First-principles data

reduced-density amorphous InGaZnO4 (ρ = 5.24 g cm⁻³), O atom (bonded to 2 In and 1 Ga; 3.86 Å from the defect) at an O vacancy (charge +2; the missing O was bonded to 1 In and 3 Zn; nearest metals In at 2.2 Å, Zn at 2.3 Å, Zn at 2.4 Å, Zn at 2.5 Å and Ga at 3.6 Å) by LAK on r2SCAN geometries (remark: such values missed their lab check; a learned potential made the glass; includes a lasting rearrangement of the glass) => quadrupole coupling C_Q of ¹⁷O 4.95 MHz